Calculated properties

cubic Ba2ZrSnO6 [Fm-3m], Nb_Zr center, sublattice concentration 1/4 by DFT (PBE) -> lattice constant a 8.405 Å, mean distance from the doped site to its 6 nearest neighbours 2.063 Å, change in volume per atom -0.420 %
monoclinic Pt2AuAg [C2/m] by PET-OMAD-S (machine-learned potential) -> bulk modulus 199 GPa